DFT results

Calculations on the Si-terminated fluorite CoSi2(111) / C11b MoSi2(110) junction (layers bottom-up, 4:3 surface cells, max. strain 2.2%, close-packed directions parallel) with LAK + Landauer transport (remark: the same calculation in r2SCAN missed its lab check on sharp joins of pure metals; an idealized interface; sensitive to the cell, as the crystal has few channels; a lower structure may exist) yield a RA product of 10.4 fΩ m², an average interface reflection coefficient for electrons coming from the CoSi2 below of 92.1 %, a mean backscattering probability for electrons from the upper MoSi2 of 39.5 % and a Landauer conductance per unit area of 0.06324 ×10¹⁵ S/m². With r²SCAN-D4//ωB97X-D3(BJ), we obtain for the gas-phase dissociation FeCpCl → FeCl + Cp (remark: not checked against measurements; a ground state's spin is unsure) a bond dissociation energy (BDE) at 0 K of 3.80 eV. With RPBE//rev-vdW-DF2, we obtain for the elementary reaction Ru(CH3C(CH2)CH3)F4* → RuF4* + CH3C(CH2)CH3* on the Al termination of RuAl(100) (remark: only an estimate, as no saddle converged) an intrinsic activation energy of the surface step, from the adsorbed reactant of 0.67 eV. With scalar-relativistic MP2, we obtain for the F–Hf pair (neutral atoms, isolated) (pair energy minus the sum of the isolated-atom energies, lowest state found) (remark: not checked against measurements) an interaction energy at a separation of 0.5 Å of 935.8 eV, an interaction energy at a separation of 0.6 Å of 506.8 eV and an interaction energy at a separation of 0.7 Å of 279.5 eV. Calculations on bis(N,N'-diisopropylacetamidinato)manganese adsorbed on hydroxylated α-Al2O3(0001), with 15.3 bridging OH per nm² (molecular adsorption, coverage 0.73 nm⁻²) with RPBE-D3//r²SCAN+rVV10 (remark: not checked against measurements) yield an electronic adsorption energy ΔE_ads, exothermic negative of -1.32 eV. With rev-vdW-DF2, we obtain for aluminum interstitial embedded in the layer of an unsupported 2H-WSe2 monolayer (remark: the same atoms are lower as another defect; not checked against measurements) a binding energy of the free neutral atom to the sheet (positive if bound) of -1.00 eV. With LAK on r²SCAN geometries, we obtain for an O atom (bonded to 3 In and 1 Ga; 3.42 Å from the defect) at an O vacancy holding one H (charge +1; as H on metal; the missing O was bonded to 2 In and 2 Zn; nearest metals Zn at 2.0 Å, In at 2.2 Å, In at 2.2 Å, Zn at 2.5 Å and Zn at 3.5 Å) in amorphous phase of In-Ga-Zn-O with 2:1:1 cation stoichiometry (remark: such values missed their lab check; a learned potential made the glass) a ¹⁷O quadrupole coupling C_Q (eQV_zz/h) of -3.27 MHz. With rev-vdW-DF2, we obtain for the reaction CH3NH2* → CH3* + NH2* on Al/Sc-terminated Al3Sc(111) (remark: not checked against measurements) a surface reaction energy ΔE, each adsorbate in its own cell of -0.62 eV. With CCSD(T)//ωB97X-D3(BJ), we obtain for the electron-attachment-induced cleavage of vapor-phase CoO2 into neutral CoO and the atomic oxygen anion (remark: not checked against measurements; a ground state's spin is unsure) a thermochemical onset at 0 K of 1.89 eV. Calculations on Hf in place of one Al atom 1.1 Å below the Al-terminated Al3Ta(110) surface with RPBE on rescaled rev-vdW-DF2 geometries (remark: the same calculation in rev-vdW-DF2 missed its lab check on pure metals) yield a substitution energy E_sub (Hf on the Al site, elemental solid reference states) of 0.63 eV and a seg. energy (ref. like site at depth 4.0 Å, negative favors this site) of -0.02 eV. With PBEsol ΔSCF on r²SCAN geometries, we obtain for a Zr atom (bonded to 5 O at 1.90 to 2.10 Å; 3.5 Å into the orthorhombic Hf0.5Zr0.5O2 from the electrode's outer plane that the polarization points away from) in a stack of orthorhombic Hf0.5Zr0.5O2 film between (001)-oriented tungsten electrodes (remark: atoms' shifts narrowly missed their lab check; one small model of the interface; a final state screened by an electron from the metal, up to 1 eV under the poorly screened one; the oxide's binding energies are probably too high) a Zr 3d core-level shift relative to the free ZrF4 molecule (solid BE from EF, molecular BE from E_vac) of -9.33 eV. With r2SCAN meta-GGA, we obtain for an O atom (bonded to 4 Zn; 3.39 Å from the defect) at an O vacancy holding one H (charge +1; as H on metal; the missing O was bonded to 2 In and 2 Zn; nearest metals Zn at 2.0 Å, In at 2.3 Å, Zn at 2.4 Å, In at 2.5 Å and Zn at 2.9 Å) in amorphous In-Ga-Zn oxide (In:Ga:Zn = 5:1:6) (remark: such values missed their lab check; a learned potential made the glass) a ¹⁷O quadrupole coupling C_Q (eQV_zz/h) of 1.70 MHz and a quadrupole asymmetry parameter η of 0.29.